Relaxed structures from a DFT study of interstitial H near the interface of SiO2 on the polar faces of Al0.25Ga0.75N

They can include metastable forms and reference structures, such as a clean host or a free molecule. Learned potentials proposed many of the starting structures, and made any amorphous part.

A periodic cell (Al20Ga59H7N75O73Si33, net moment 1 μB), relaxed in r2SCAN:
267
Lattice="11.4786 0 0 -0.4415 11.4701 0 0.8757 -0.6175 24.9292" pbc="T T T"
N 2.246 8.788 0.367
N 8.489 7.143 0.467
N 5.448 7.862 0.597
N 4.612 10.998 0.59
N 9.395 4.123 0.667
N 6.242 4.854 0.723
N 3.283 5.694 0.701
N 0.135 6.416 0.677
N 1.029 3.365 0.843
N 10.742 9.541 0.84
N 7.775 10.3 0.838
N 1.885 0.383 0.859
N 10.373 1.103 0.93
N 7.219 1.868 0.861
N 4.134 2.665 0.941
Ga 4.061 9.179 1.04
Ga 8.026 5.377 1.238
Ga 1.892 6.988 1.247
Ga 10.279 7.687 1.22
Ga 3.751 0.815 1.317
Ga 11.143 4.67 1.324
Al 5.017 6.132 1.347
Ga 7.207 8.486 1.274
Al 1.045 10.036 1.262
Ga 6.777 0.053 1.36
Ga 9.009 2.365 1.399
Ga 2.783 3.947 1.413
Al 9.474 10.831 1.442
Al 0.595 1.626 1.458
Ga 5.91 3.14 1.497
N 3.973 8.765 2.961
N 8.036 5.445 3.232
N 1.896 6.941 3.24
N 10.259 7.715 3.203
N 7.133 8.48 3.233
N 1.107 9.972 3.184
N 6.837 0.155 3.31
N 3.716 0.938 3.293
N 0.632 1.625 3.322
N 9.005 2.417 3.343
N 2.787 4.003 3.346
N 11.159 4.667 3.271
N 5.013 6.135 3.256
H 4.223 9.743 3.298
N 9.437 10.784 3.314
N 5.922 3.195 3.412
Al 5.428 7.888 3.83
Al 2.307 8.672 3.848
Ga 1.97 0.322 3.885
Ga 10.33 1.115 3.93
Ga 1.024 3.424 3.941
Ga 9.397 4.214 3.922
Al 6.331 4.952 3.917
Al 3.244 5.739 3.888
Ga 0.124 6.45 3.872
Ga 8.502 7.224 3.88
Ga 10.777 9.496 3.856
Ga 7.644 10.273 3.924
Ga 7.261 1.917 3.981
Ga 4.113 2.715 3.952
Ga 4.651 11.3 4.08
N 5.407 8.048 5.743
N 1.95 0.356 5.832
N 6.331 4.99 5.817
N 3.231 5.775 5.797
N 0.182 6.462 5.849
N 8.52 7.264 5.838
N 2.413 8.754 5.776
N 10.783 9.524 5.806
N 10.323 1.124 5.868
N 7.211 1.871 5.92
N 4.118 2.687 5.896
N 0.996 3.456 5.877
N 9.448 4.234 5.873
N 7.622 10.329 5.884
N 4.624 11.108 6.013
Al 1.929 7 6.412
Al 4.151 9.3 6.423
Ga 1.067 10.045 6.449
Al 6.806 0.132 6.543
Ga 3.683 0.899 6.532
Ga 0.62 1.634 6.476
Ga 8.999 2.421 6.469
Ga 5.905 3.21 6.504
Ga 2.777 3.986 6.461
Al 11.188 4.711 6.458
Ga 8.084 5.481 6.517
Ga 5.008 6.266 6.493
Ga 10.303 7.756 6.456
Ga 7.17 8.524 6.489
Ga 9.44 10.79 6.451
N 11.193 4.687 8.343
N 1.936 6.985 8.314
N 6.79 0.136 8.426
N 0.657 1.596 8.422
N 8.991 2.407 8.388
N 2.815 3.944 8.398
N 10.284 7.79 8.406
N 4.188 9.256 8.351
N 1.079 10.114 8.419
N 9.452 10.784 8.39
N 3.67 0.922 8.475
N 5.873 3.249 8.458
N 8.043 5.463 8.472
N 5.066 6.269 8.493
N 7.139 8.501 8.459
Ga 0.127 6.485 8.942
Ga 2.394 8.781 8.913
Ga 10.319 1.12 8.985
Ga 7.223 1.941 9.049
Al 4.122 2.709 8.964
Ga 1.038 3.409 9.045
Ga 9.427 4.188 9.027
Ga 3.279 5.711 9.033
Ga 7.677 10.295 9.018
Ga 4.572 11.067 9.026
Al 1.959 0.388 9.066
Al 6.327 4.976 9.139
Ga 8.522 7.26 9.105
Al 5.427 8.031 9.146
Ga 10.792 9.554 9.077
N 4.093 2.757 10.798
N 10.31 1.137 10.89
N 9.443 4.123 10.938
N 0.164 6.509 10.868
N 2.373 8.709 10.85
N 7.708 10.306 10.934
N 1.998 0.408 11.014
N 7.265 1.94 10.997
N 1.001 3.327 10.992
N 3.21 5.745 11.02
N 8.546 7.262 11.048
N 4.542 11.043 11.02
N 6.324 4.955 11.101
N 5.352 8.099 11.144
N 10.841 9.596 11.08
Al 1.884 6.977 11.191
Ga 6.804 0.131 11.528
Ga 3.814 1.023 11.515
Ga 11.208 4.694 11.526
Ga 9.447 10.848 11.548
Al 0.559 1.558 11.576
Al 9.032 2.389 11.572
Ga 5.828 3.106 11.594
Ga 1.191 10.068 11.585
Ga 2.754 3.918 11.666
Ga 8.17 5.428 11.667
Ga 10.34 7.759 11.745
Ga 7.227 8.556 11.692
Al 3.954 9.356 11.657
Ga 4.982 6.236 11.803
O 5.074 1.976 13.036
O 2.676 9.761 13.108
O 11.721 0.968 13.193
H 2.798 3.823 13.186
O 6.952 -0.055 13.299
O 9.317 2.145 13.264
O 11.398 5.155 13.266
H 10.543 7.872 13.26
O 8.701 5.268 13.383
O 7.533 8.921 13.464
O 4.987 6.045 13.631
O 9.096 11.046 13.749
Si 10.303 1.091 13.972
Si 7.509 10.417 14.047
Si 10.092 5.247 14.193
Si 5.207 2.273 14.646
O 3.268 7.703 14.616
Si 3.006 9.288 14.679
O 6.385 3.415 14.764
O 4.401 10.049 14.904
Si 4.139 6.367 14.965
O 3.732 2.719 15.14
O 10.16 4.01 15.226
O 10.102 6.56 15.18
O 3.001 5.237 15.258
O 10.63 1.465 15.509
O 5.613 1.021 15.572
O 6.926 10.481 15.568
O 1.157 3.245 15.691
Si 2.694 3.749 15.826
O 1.888 9.561 15.814
O 7.754 5.593 15.888
Si 5.378 10.918 15.856
Si 11.07 2.962 16.02
Si 7.123 4.078 16.06
O 5.042 6.601 16.333
Si 8.948 6.671 16.288
O 8.631 8.268 16.521
O 10.915 9.659 16.634
O 8.133 3.012 16.738
O 5.919 4.28 17.133
Si 0.962 9.395 17.153
Si 9.471 9.396 17.348
O 4.885 10.559 17.344
O 2.989 3.765 17.394
O 10.621 3.072 17.585
O 8.613 10.748 17.628
Si 5.583 5.775 17.659
O 9.464 6.179 17.744
O 1.067 7.927 17.883
Si 9.063 2.97 18.079
O 1.426 10.531 18.234
O 6.913 6.288 18.486
Si 3.131 4.603 18.746
O 4.382 5.638 18.723
O 9.882 8.913 18.844
Si 5.368 -0.46 18.897
O 8.878 1.591 18.878
O 1.82 5.532 18.95
Si 8.422 5.784 18.923
Si 8.47 0.04 18.96
O 4.478 0.888 19.095
O 8.565 4.169 19.066
O 6.894 -0.065 19.162
Si 1.376 7.059 19.247
Si 1.679 -0.373 19.758
O 3.394 3.433 19.819
O 4.447 9.724 19.781
O 2.096 1.177 19.958
O 2.6 7.811 19.982
Si 3.582 1.849 20.069
O 11.571 6.884 20.24
Si 9.952 9.839 20.185
O 11.184 10.876 20.183
O 8.898 6.502 20.285
O 8.65 10.776 20.268
Si 3.261 9.099 20.7
O 2.141 10.262 20.803
Si 10.193 7.121 21.043
O 10.051 8.713 21.32
O 4.346 1.865 21.489
O 5.778 -0.301 22.066
O 3.613 8.633 22.225
O 10.129 6.442 22.547
Si 5.252 1.121 22.577
O 6.144 8.597 23.114
O 1.488 7.295 23.18
O 6.466 1.881 23.345
O 5.327 4.098 23.25
O 11.476 4.232 23.26
O 2.739 4.697 23.322
O 7.432 6.21 23.305
O 10.195 1.87 23.373
O 8.778 4.055 23.353
O 1.553 0.876 23.504
O 4.712 6.543 23.471
Si 2.63 8.361 23.505
Ga 6.022 10.333 23.502
Ga 1.164 5.552 23.648
O 8.734 8.3 23.565
O 1.963 9.856 23.642
O 10.34 10.32 23.613
O 7.76 10.873 23.551
O 4.136 0.619 23.722
Ga 7.02 3.662 23.709
Si 8.971 6.713 23.651
Si 10.205 3.419 23.778
Si 4.198 5.037 23.825
Si 6.179 7.175 23.758
Ga 11.288 0.561 23.879
Si 2.717 -0.074 24.026
Si 8.866 9.83 23.994
H 1.929 2.729 24.746
H 11.553 9.025 24.749
H 8.059 1.227 24.764
H 5.102 2.098 24.858

A periodic cell (Al20Ga59H7N75O73Si33, net moment 1 μB), relaxed in r2SCAN:
267
Lattice="11.4786 0 0 -0.4415 11.4701 0 0.8757 -0.6175 24.9292" pbc="T T T"
N 2.264 8.814 0.377
N 8.493 7.153 0.474
N 5.449 7.891 0.612
N 4.631 11.057 0.561
N 9.402 4.132 0.675
N 6.251 4.863 0.729
N 3.291 5.71 0.716
N 0.136 6.425 0.685
N 1.036 3.378 0.85
N 10.749 9.549 0.845
N 7.782 10.312 0.834
N 1.888 0.395 0.857
N 10.378 1.114 0.932
N 7.227 1.88 0.864
N 4.136 2.681 0.947
Ga 4.09 9.275 1.02
Ga 8.035 5.385 1.247
Ga 1.886 7.002 1.249
Ga 10.282 7.697 1.23
Ga 3.751 0.833 1.319
Ga 11.149 4.678 1.334
Ga 7.215 8.498 1.281
Al 1.05 10.049 1.271
Ga 6.79 0.067 1.363
Ga 9.015 2.373 1.408
Ga 2.789 3.961 1.426
Al 5.037 6.141 1.353
Al 9.481 10.841 1.443
Al 0.599 1.637 1.46
Ga 5.915 3.148 1.501
H 3.735 7.78 2.546
N 3.964 8.716 2.917
N 8.039 5.443 3.239
N 10.265 7.715 3.21
N 7.157 8.484 3.24
N 1.097 9.983 3.191
N 6.798 0.113 3.309
N 3.732 0.88 3.291
N 0.633 1.631 3.324
N 11.161 4.669 3.28
N 5.022 6.162 3.274
N 1.908 6.963 3.263
N 9.44 10.789 3.315
N 8.988 2.404 3.351
N 5.92 3.193 3.414
N 2.801 3.989 3.359
Ga 1.968 0.326 3.887
Ga 10.33 1.117 3.935
Ga 1.028 3.425 3.949
Ga 9.393 4.204 3.929
Al 6.331 4.954 3.925
Al 3.252 5.726 3.912
Ga 0.133 6.455 3.882
Ga 8.511 7.219 3.89
Al 5.456 7.949 3.863
Al 2.32 8.733 3.883
Ga 10.774 9.498 3.864
Ga 7.651 10.276 3.925
Ga 7.231 1.883 3.981
Ga 4.125 2.669 3.955
Ga 4.6 11.09 4.021
N 1.949 0.354 5.834
N 6.333 4.983 5.823
N 3.235 5.768 5.813
N 8.523 7.259 5.847
N 5.414 8.045 5.766
N 2.412 8.753 5.799
N 10.783 9.521 5.814
N 10.326 1.121 5.872
N 7.208 1.86 5.919
N 4.119 2.675 5.897
N 0.998 3.453 5.883
N 9.449 4.227 5.878
N 0.183 6.458 5.859
N 7.626 10.325 5.886
N 4.62 11.084 5.997
Al 1.929 6.995 6.422
Al 4.153 9.295 6.439
Al 6.794 0.12 6.53
Ga 3.695 0.881 6.521
Ga 0.622 1.632 6.481
Ga 8.995 2.413 6.47
Ga 5.905 3.2 6.504
Ga 2.782 3.975 6.466
Al 11.188 4.706 6.464
Ga 8.086 5.475 6.523
Ga 5.014 6.26 6.503
Ga 10.305 7.753 6.465
Ga 7.179 8.522 6.502
Ga 1.063 10.047 6.461
Ga 9.44 10.789 6.457
N 11.193 4.682 8.349
N 1.936 6.978 8.323
N 6.787 0.128 8.42
N 0.657 1.591 8.427
N 8.99 2.401 8.39
N 2.817 3.937 8.402
N 10.285 7.785 8.413
N 4.188 9.247 8.364
N 1.078 10.11 8.428
N 9.452 10.78 8.395
N 3.672 0.913 8.47
N 5.874 3.243 8.46
N 8.045 5.458 8.478
N 5.068 6.262 8.501
N 7.142 8.496 8.468
Ga 0.128 6.479 8.949
Ga 2.393 8.775 8.922
Ga 10.319 1.116 8.988
Ga 7.223 1.931 9.049
Al 4.124 2.699 8.964
Ga 1.04 3.404 9.05
Ga 9.427 4.182 9.032
Ga 3.281 5.704 9.038
Ga 7.676 10.293 9.022
Ga 4.572 11.061 9.029
Al 1.962 0.384 9.068
Al 6.329 4.968 9.143
Ga 8.523 7.255 9.113
Ga 10.791 9.55 9.085
Al 5.429 8.025 9.155
N 4.095 2.75 10.8
N 10.31 1.133 10.894
N 9.444 4.118 10.943
N 0.164 6.504 10.875
N 2.372 8.702 10.859
N 7.708 10.302 10.938
N 1.998 0.403 11.016
N 7.266 1.934 10.997
N 1.002 3.322 10.996
N 3.211 5.739 11.026
N 4.543 11.038 11.025
N 6.325 4.949 11.106
N 8.547 7.257 11.055
N 10.84 9.591 11.086
Al 1.885 6.971 11.197
N 5.353 8.094 11.151
Ga 6.804 0.127 11.533
Ga 3.814 1.017 11.517
Ga 11.209 4.688 11.531
Al 0.56 1.553 11.579
Al 9.032 2.384 11.575
Ga 5.83 3.099 11.597
Ga 1.19 10.064 11.589
Ga 9.447 10.844 11.552
Ga 2.756 3.911 11.67
Ga 8.171 5.422 11.672
Ga 7.228 8.552 11.699
Al 3.954 9.352 11.662
Ga 4.983 6.23 11.808
Ga 10.341 7.754 11.752
O 5.079 1.978 13.041
O 2.678 9.762 13.111
O 11.722 0.965 13.197
H 2.801 3.811 13.189
O 6.954 -0.057 13.305
O 9.318 2.141 13.268
O 11.401 5.15 13.271
H 10.545 7.868 13.267
O 8.703 5.266 13.388
O 7.534 8.919 13.47
O 4.991 6.043 13.635
O 9.097 11.043 13.756
Si 10.304 1.089 13.976
Si 7.511 10.415 14.053
Si 10.094 5.246 14.198
Si 5.212 2.276 14.65
O 3.275 7.706 14.618
Si 3.01 9.29 14.682
O 6.389 3.419 14.769
O 4.402 10.054 14.908
Si 4.142 6.368 14.967
O 3.736 2.723 15.145
O 10.161 4.009 15.232
O 10.106 6.559 15.184
O 3.001 5.24 15.258
O 10.632 1.465 15.513
O 5.618 1.025 15.577
O 6.928 10.481 15.574
O 1.159 3.245 15.691
Si 2.695 3.753 15.826
O 1.891 9.561 15.817
O 7.757 5.596 15.894
Si 5.381 10.922 15.861
Si 11.073 2.962 16.023
Si 7.126 4.081 16.066
O 5.046 6.603 16.335
Si 8.952 6.674 16.292
O 8.636 8.271 16.523
O 10.919 9.664 16.638
O 8.136 3.015 16.744
O 5.922 4.283 17.139
Si 0.966 9.399 17.156
Si 9.475 9.399 17.35
O 4.885 10.565 17.349
O 2.988 3.772 17.395
O 10.625 3.073 17.589
O 8.618 10.752 17.631
Si 5.586 5.778 17.662
O 9.467 6.184 17.749
O 1.07 7.933 17.889
Si 9.067 2.973 18.083
O 1.431 10.537 18.236
O 6.916 6.291 18.491
Si 3.132 4.611 18.746
O 4.383 5.646 18.724
O 9.885 8.916 18.847
Si 5.371 -0.456 18.901
O 8.881 1.594 18.883
Si 8.425 5.787 18.927
Si 8.474 0.043 18.962
O 1.822 5.538 18.954
O 4.483 0.892 19.104
O 8.571 4.173 19.071
O 6.899 -0.064 19.164
Si 1.377 7.064 19.252
Si 1.684 -0.367 19.759
O 3.396 3.44 19.817
O 4.452 9.725 19.784
O 2.098 1.184 19.96
O 2.6 7.816 19.99
Si 3.584 1.857 20.071
O 11.573 6.887 20.246
Si 9.957 9.843 20.187
O 11.189 10.879 20.186
O 8.899 6.506 20.29
O 8.655 10.78 20.27
Si 3.265 9.104 20.704
O 2.149 10.271 20.805
Si 10.194 7.125 21.048
O 10.055 8.718 21.323
O 4.345 1.885 21.493
O 5.786 -0.276 22.052
O 3.62 8.642 22.228
Si 5.254 1.139 22.577
O 10.131 6.448 22.552
O 6.143 8.619 23.133
O 1.5 7.307 23.197
O 6.471 1.893 23.347
O 5.332 4.111 23.265
O 11.482 4.243 23.267
O 2.746 4.709 23.337
O 7.432 6.225 23.32
O 10.199 1.882 23.377
O 8.784 4.069 23.362
O 8.229 -0.582 23.532
O 1.557 0.89 23.505
O 4.718 6.558 23.482
Si 2.641 8.377 23.514
Ga 6.047 10.365 23.481
O 8.741 8.309 23.565
O 1.969 9.869 23.638
O 10.358 10.326 23.618
O 4.14 0.632 23.72
Ga 7.027 3.673 23.715
Ga 1.169 5.563 23.655
Si 8.975 6.722 23.658
Si 10.211 3.429 23.785
Si 4.205 5.052 23.839
Si 6.182 7.195 23.773
Ga 11.293 0.572 23.881
Si 2.721 -0.061 24.025
Si 8.881 9.839 23.991
H 8.068 1.236 24.767
H 1.938 2.745 24.753
H 11.562 9.029 24.753
H 5.099 2.11 24.862

A periodic cell (Al20Ga59H7N75O73Si33, charge -1), relaxed in r2SCAN:
267
Lattice="11.4786 0 0 -0.4415 11.4701 0 0.8757 -0.6175 24.9292" pbc="T T T"
N 2.39 8.886 0.316
N 8.5 7.18 0.494
N 4.628 11.077 0.597
N 9.389 4.145 0.672
N 3.259 5.745 0.748
N 0.124 6.372 0.651
N 5.432 7.923 0.689
N 6.232 4.892 0.761
N 10.691 9.611 0.782
N 7.769 10.335 0.838
N 1.86 0.328 0.876
N 10.359 1.133 0.94
N 7.215 1.906 0.878
N 1.038 3.358 0.869
N 4.113 2.692 0.976
Ga 8.033 5.414 1.246
Ga 10.371 7.739 1.231
Ga 4.098 9.3 1.177
Ga 3.71 0.829 1.31
Ga 11.148 4.667 1.327
Ga 1.817 7.131 1.304
Ga 7.23 8.511 1.303
Al 1.03 9.898 1.337
Ga 6.784 0.088 1.357
Ga 9.005 2.394 1.408
Ga 2.774 3.996 1.444
Al 4.996 6.175 1.384
Al 9.467 10.861 1.446
Al 0.602 1.61 1.46
Ga 5.895 3.167 1.509
H 0.75 8.297 1.924
N 8.041 5.448 3.246
N 10.268 7.722 3.234
N 4.099 9.221 3.213
N 6.775 0.087 3.313
N 3.731 0.858 3.296
N 0.628 1.649 3.331
N 11.173 4.692 3.286
N 5.018 6.211 3.293
N 7.158 8.486 3.26
N 1.116 10.039 3.291
N 9.444 10.794 3.322
N 8.976 2.407 3.358
N 5.915 3.205 3.425
N 2.817 3.986 3.385
N 2.014 6.967 3.356
Ga 1.956 0.349 3.904
Ga 10.33 1.125 3.93
Ga 4.128 2.647 3.948
Ga 1.032 3.44 3.946
Ga 9.4 4.215 3.922
Al 6.331 4.976 3.92
Al 3.283 5.728 3.941
Ga 0.181 6.487 3.876
Ga 8.518 7.224 3.889
Al 5.42 7.987 3.858
Al 2.377 8.749 3.897
Ga 10.797 9.503 3.871
Ga 7.662 10.271 3.917
Ga 4.567 11.012 3.909
Ga 7.213 1.872 3.97
N 6.338 4.973 5.825
N 5.42 8.027 5.784
N 2.415 8.741 5.839
N 10.778 9.516 5.831
N 1.947 0.358 5.859
N 10.325 1.115 5.874
N 7.198 1.839 5.913
N 4.126 2.647 5.899
N 1.001 3.448 5.889
N 9.45 4.215 5.88
N 3.255 5.743 5.851
N 0.188 6.45 5.87
N 8.526 7.247 5.856
N 7.628 10.31 5.883
N 4.605 11.007 5.891
Al 1.937 6.979 6.418
Ga 9.437 10.782 6.449
Al 6.77 0.087 6.482
Ga 3.712 0.842 6.486
Ga 0.621 1.631 6.48
Ga 8.988 2.401 6.456
Ga 5.907 3.189 6.489
Ga 2.79 3.952 6.464
Al 11.19 4.7 6.458
Ga 8.09 5.465 6.518
Ga 5.026 6.247 6.509
Ga 10.309 7.743 6.457
Ga 7.181 8.506 6.494
Al 4.149 9.255 6.455
Ga 1.065 10.038 6.451
N 11.191 4.667 8.349
N 1.938 6.959 8.335
N 6.769 0.108 8.386
N 0.655 1.582 8.431
N 8.985 2.387 8.383
N 2.818 3.915 8.407
N 10.284 7.772 8.414
N 4.191 9.232 8.377
N 1.075 10.096 8.431
N 9.445 10.771 8.395
N 3.684 0.886 8.451
N 5.875 3.229 8.453
N 8.046 5.444 8.479
N 5.074 6.247 8.513
N 7.142 8.482 8.47
Al 4.127 2.676 8.948
Ga 0.125 6.465 8.94
Ga 2.389 8.761 8.911
Al 1.964 0.371 9.044
Ga 10.316 1.106 8.976
Ga 7.217 1.91 9.024
Ga 1.04 3.393 9.044
Ga 9.425 4.167 9.024
Ga 3.286 5.683 9.03
Ga 7.666 10.282 9.001
Ga 4.572 11.041 9.029
Al 6.332 4.951 9.139
Ga 8.524 7.242 9.106
Ga 10.786 9.537 9.068
Al 5.433 8.008 9.156
N 4.096 2.728 10.789
N 10.309 1.121 10.886
N 9.444 4.104 10.941
N 0.162 6.49 10.87
N 2.372 8.689 10.855
N 7.701 10.29 10.925
N 1.996 0.389 11.002
N 7.266 1.915 10.98
N 1.004 3.311 10.995
N 3.215 5.722 11.026
N 4.543 11.022 11.025
N 6.327 4.932 11.106
N 8.545 7.244 11.053
N 10.834 9.577 11.077
Al 1.886 6.954 11.173
N 5.353 8.079 11.156
Ga 6.803 0.115 11.526
Ga 3.808 0.996 11.493
Ga 11.21 4.676 11.524
Ga 9.443 10.831 11.526
Al 0.559 1.542 11.566
Al 9.03 2.369 11.564
Ga 5.832 3.082 11.584
Ga 1.184 10.049 11.56
Ga 2.76 3.893 11.662
Ga 8.172 5.409 11.667
Ga 10.341 7.74 11.743
Ga 7.229 8.54 11.691
Al 3.952 9.335 11.662
Ga 4.985 6.214 11.804
O 5.099 1.988 13.041
O 2.699 9.742 13.111
O 11.725 0.963 13.188
H 2.813 3.79 13.182
O 6.958 -0.065 13.298
O 9.315 2.132 13.259
O 11.404 5.142 13.266
H 10.545 7.856 13.258
O 8.708 5.266 13.386
O 7.54 8.914 13.462
O 5.002 6.033 13.635
O 9.102 11.037 13.756
Si 10.307 1.083 13.966
Si 7.518 10.409 14.045
Si 10.1 5.243 14.192
Si 5.231 2.283 14.646
O 3.303 7.703 14.636
Si 3.022 9.284 14.683
O 6.406 3.426 14.775
O 4.403 10.064 14.923
Si 4.161 6.359 14.971
O 3.755 2.721 15.15
O 10.171 4.005 15.226
O 10.115 6.555 15.183
O 3.014 5.236 15.259
O 10.641 1.462 15.502
O 5.644 1.032 15.57
O 6.938 10.475 15.567
O 1.173 3.239 15.682
Si 2.709 3.749 15.828
O 1.887 9.546 15.805
O 7.772 5.589 15.9
Si 5.396 10.929 15.861
Si 11.086 2.958 16.013
Si 7.144 4.075 16.075
O 5.068 6.584 16.338
Si 8.965 6.671 16.295
O 8.641 8.266 16.523
O 10.918 9.662 16.633
O 8.156 3.007 16.746
Si 0.966 9.393 17.15
O 5.944 4.269 17.154
O 2.994 3.771 17.397
Si 9.476 9.397 17.352
O 4.912 10.587 17.354
O 10.647 3.071 17.58
O 8.617 10.749 17.632
Si 5.603 5.766 17.672
O 9.484 6.183 17.751
O 1.059 7.93 17.89
Si 9.092 2.97 18.084
O 1.438 10.543 18.21
O 6.933 6.282 18.496
O 4.395 5.637 18.727
Si 3.138 4.608 18.752
O 9.886 8.912 18.846
Si 5.391 -0.442 18.91
O 8.918 1.591 18.883
O 1.83 5.539 18.948
Si 8.445 5.785 18.933
Si 8.49 0.044 18.97
O 4.496 0.901 19.117
O 8.595 4.17 19.068
O 6.915 -0.038 19.175
Si 1.382 7.065 19.257
Si 1.699 -0.369 19.741
O 3.402 3.438 19.821
O 4.481 9.724 19.767
O 2.102 1.185 19.941
O 2.618 7.822 19.96
Si 3.587 1.855 20.088
Si 9.972 9.838 20.189
O 11.204 10.872 20.162
O 8.918 6.503 20.292
O 11.585 6.88 20.26
O 8.67 10.776 20.272
Si 3.293 9.102 20.689
O 2.175 10.27 20.767
Si 10.206 7.12 21.07
O 10.077 8.715 21.321
O 4.325 1.877 21.516
O 5.752 -0.28 22.094
O 3.672 8.63 22.188
Si 5.23 1.14 22.618
O 10.114 6.46 22.572
O 11.463 4.261 23.23
O 1.59 7.296 23.219
O 6.158 8.629 23.172
O 5.32 4.12 23.301
O 2.757 4.681 23.332
O 6.453 1.903 23.367
O 10.195 1.903 23.37
O 8.762 4.074 23.368
O 7.421 6.255 23.391
O 1.555 0.878 23.535
O 4.72 6.562 23.507
Si 2.726 8.39 23.515
Ga 6.002 10.366 23.542
O 8.184 -0.56 23.558
O 8.752 8.341 23.561
O 2.003 9.869 23.552
O 10.311 10.379 23.56
Ga 7.01 3.69 23.748
Ga 1.19 5.55 23.659
Si 8.97 6.756 23.693
O 4.119 0.648 23.766
Si 10.202 3.45 23.778
Si 6.161 7.22 23.84
Ga 11.285 0.596 23.891
Si 4.191 5.064 23.881
Si 8.857 9.872 23.991
Si 2.709 -0.096 24.051
H 11.505 9.123 24.696
H 8.051 1.256 24.782
H 1.955 2.73 24.773
H 5.068 2.125 24.892
